| crystal | symmetry | case | expt. | method | remark | result |
|---|---|---|---|---|---|---|
| Ti₂HfMoC₄ | C2/m, #12 | - | - | r2SCAN meta-GGA | - | electronic density of states near the Fermi level (within about 0.2 eV) 0.320 states/eV per atom |
| TiNb5Ir2 | P-4m2 | - | - | N12 | - | electronic density of states near the Fermi level (within about 0.2 eV) 0.660 states/eV per atom |
| TiTaNiGa₅ | P4/mmm, #123 | - | - | r2SCAN meta-GGA | - | electronic density of states near the Fermi level (within about 0.2 eV) 0.516 states/eV per atom; spin polarisation of the electronic states near the Fermi level 3.84 %; Hill shear modulus 75.80 GPa; Hill Young's modulus E_H 191.5 GPa; elastic constant C11 217.6 GPa; elastic constant C12 125.9 GPa |
| ordered GaAs₀.₄Sb₀.₆ | R3m, #160 | under biaxial strain of +0.75% in the (0001) plane | - | DFT (PBEsol) | - | electronic density of states near the Fermi level (within about 0.2 eV) 0.041 states/eV per atom; strain energy E_s 1.029 meV atom⁻¹; half-trace of the in-plane stress tensor (compression negative) 0.919 GPa |
| ZrSnS₂Te₂ | P3̄m1, #164 | - | - | DFT-LDA | - | electronic density of states near the Fermi level (within about 0.2 eV) 0.232 states/eV per atom |
| Hf₂TaB₆ | P6/mmm, #191 | - | - | SCAN | - | electronic density of states near the Fermi level (within about 0.2 eV) 0.182 states/eV per atom |
| ZrGe | Pnma, #62 | - | - | DFT (PBEsol) | - | electronic density of states near the Fermi level (within about 0.2 eV) 0.238 states/eV per atom |
| VNb₂Si₂C₅ | P3m1, #156 | - | - | r2SCAN meta-GGA | - | electronic density of states near the Fermi level (within about 0.2 eV) 0.526 states/eV per atom |
| Ti₅Rh₄Al | P4/mmm, #123 | - | - | DFT-LDA | - | electronic density of states near the Fermi level (within about 0.2 eV) 1.150 states/eV per atom; elastic constant C11 180.3 GPa; elastic constant C12 234.1 GPa; elastic constant C13 169.2 GPa; elastic constant C33 239.8 GPa; elastic constant C44 60.94 GPa |
| LiMgIr₄Sn₄ | Pmm2, #25 | under biaxial strain of +1.5% in the (001) plane | - | r2SCAN meta-GGA | - | electronic density of states near the Fermi level (within about 0.2 eV) 0.415 states/eV per atom; half-trace of the in-plane stress tensor (compression negative) 2.730 GPa |
| ScPdSn₂ | P4/nmm, #129 | in the unit cell of GdPdSn₂ | - | LDA (VWN) | - | electronic density of states near the Fermi level (within about 0.2 eV) 0.599 states/eV per atom |
| WC | P6₃/mmc, #194 | - | - | MS2 | - | electronic density of states near the Fermi level (within about 0.2 eV) 0.565 states/eV per atom |
| CuSn₂Te₃ | Immm, #71 | uniaxially strained by +1.2% along [100] | - | DFT (PBEsol) | - | electronic density of states near the Fermi level (within about 0.2 eV) 0.382 states/eV per atom; strain energy E_s 0.705 meV atom⁻¹; uniaxial stress (tension positive) 0.681 GPa |
| Cu₈AgAu | P2/m, #10 | - | - | MGGAC | - | electronic density of states near the Fermi level (within about 0.2 eV) 0.272 states/eV per atom |
| ScTa4Fe5 | P4/mmm | - | - | vdW-DF | - | electronic density of states near the Fermi level (within about 0.2 eV) 0.722 states/eV per atom; spin polarisation of the electronic states near the Fermi level 67.80 %; largest on-site spin moment 1.101 μ_B |
| Pd₂Pt₂Ni₃ | Cmmm, #65 | - | - | r2SCAN-L | - | electronic density of states near the Fermi level (within about 0.2 eV) 1.221 states/eV per atom; spin polarisation of the electronic states near the Fermi level -43.31 %; largest on-site spin moment 0.830 μ_B |
| NiZn₂Cu₄ | R3m, #160 | - | - | r2SCAN+rVV10 | - | electronic density of states near the Fermi level (within about 0.2 eV) 0.421 states/eV per atom |
| Sc₄FeCo₃ | P4/mmm, #123 | - | - | DFT-LDA | doubtful | electronic density of states near the Fermi level (within about 0.2 eV) 0.673 states/eV per atom |
| Ta₈Cr | I4/mmm, #139 | - | - | rVV10 | - | electronic density of states near the Fermi level (within about 0.2 eV) 1.281 states/eV per atom |
| V₂S₃ | R3̄c, #167 | - | - | r2SCAN meta-GGA | doubtful: the average over energy may be far from the value at the Fermi level itself, and can even change the other way | electronic density of states near the Fermi level (within about 0.2 eV) 0.614 states/eV per atom |
| D022 VPt3 | I4/mmm | +1.2% biaxial strain in the (001) plane | unstrained VPt3 (phase not stated): ordered moment = 1 μB (for V, 1.7 K, atomically ordered) | DFT (PBEsol) | - | electronic density of states near the Fermi level (within about 0.2 eV) 0.959 states/eV per atom; mean Fermi velocity ⟨v_F⟩ 2.930 10⁵ m/s; spin polarisation of the electronic states near the Fermi level 24.08 %; largest on-site spin moment 0.396 μ_B; strain energy E_s 4.304 meV atom⁻¹; half-trace of the in-plane stress tensor (compression negative) 4.029 GPa |
| Ti₂CoNi₂Si₄ | P3̄m1, #164 | - | - | DFT-LDA | - | electronic density of states near the Fermi level (within about 0.2 eV) 0.596 states/eV per atom |
| MnCuZn₆ | P4/mmm, #123 | +3% biaxial (001) strain at constant perpendicular cell length | - | DFT-LDA | - | electronic density of states near the Fermi level (within about 0.2 eV) 0.358 states/eV per atom; spin polarisation of the electronic states near the Fermi level -25.29 %; largest on-site spin moment 2.937 μ_B |
| Y₂Ni₂Ga₃ | C2/m, #12 | under +4.5% shear between [010] and [001] | - | vdW-DF-C09 | - | electronic density of states near the Fermi level (within about 0.2 eV) 0.703 states/eV per atom |
| ZnGa₂GeO₆ | P6̄m2, #187 | - | - | r2SCAN meta-GGA | - | electronic density of states near the Fermi level (within about 0.2 eV) 0.063 states/eV per atom |
| MoMnCu₆ | P6̄m2, #187 | in the unit cell of MoMnCo₆ | - | r2SCAN+rVV10 | - | electronic density of states near the Fermi level (within about 0.2 eV) 0.566 states/eV per atom; spin polarisation of the electronic states near the Fermi level -25.98 %; largest on-site spin moment 3.920 μ_B |
| TiCuAl₂ | P4/mmm, #123 | - | - | TPSS | - | electronic density of states near the Fermi level (within about 0.2 eV) 0.519 states/eV per atom; mean Fermi velocity ⟨v_F⟩ 4.224 10⁵ m/s |
| SnZr2Te3Se3 | P3m1 | - | - | rev-vdW-DF2 | - | electronic density of states near the Fermi level (within about 0.2 eV) 0.266 states/eV per atom |
| Mg3Sn5 | Pmmm | - | - | MS-PBEl | doubtful | electronic density of states near the Fermi level (within about 0.2 eV) 0.458 states/eV per atom |
| Mg₂FeCu₃ | R3̄m, #166 | - | - | DFT (PBEsol) | not the ground state | electronic density of states near the Fermi level (within about 0.2 eV) 0.714 states/eV per atom; spin polarisation of the electronic states near the Fermi level -54.02 %; largest on-site spin moment 2.339 μ_B |
| TiNi₆As | P4/mmm, #123 | - | - | HSE06 hybrid DFT | - | electronic density of states near the Fermi level (within about 0.2 eV) 0.297 states/eV per atom |
| FeIrNiAl | Pmmm, #47 | - | - | DFT (PBEsol) | - | electronic density of states near the Fermi level (within about 0.2 eV) 0.871 states/eV per atom; mean Fermi velocity ⟨v_F⟩ 2.807 10⁵ m/s; spin polarisation of the electronic states near the Fermi level -54.19 %; Hill shear modulus 83.34 GPa; Hill Young's modulus E_H 221.6 GPa; largest on-site spin moment 2.752 μ_B |